With HSE06, we obtain for InAlO3 in R3c a calculated band gap of 4.12 eV. With HSE06, we obtain for N-niobium pentoxide a calculated least direct gap of 3.49 eV. Experiment gives Nb2O5 (orthorhombic, Pbam) a band gap of 3.5 eV. Calculations on Pb2PaO4Cl in P4/mmm with HSE06 yield a calculated least direct gap of 3.45 eV. Calculations on Ca2Mg(BO3)2 in C2/m with Boltzmann equation in r²SCAN yield a share of the lattice thermal conductivity that is tunnelling between modes at 300 K by the Boltzmann equation in r2SCAN of 16 %, a mean lattice thermal conductivity in r2SCAN at 300 K of 3.56 W/(m K), a ratio of the best direction's lattice thermal conductivity to the worst's at 300 K by the Boltzmann equation in r2SCAN of 1.20, a lattice thermal conductivity in its worst direction at 300 K by the Boltzmann equation in r2SCAN of 3.23 W/(m K) and a mean width of the phonons, as a share of their frequency, at 300 K by the Boltzmann equation in r2SCAN of 3.4 %.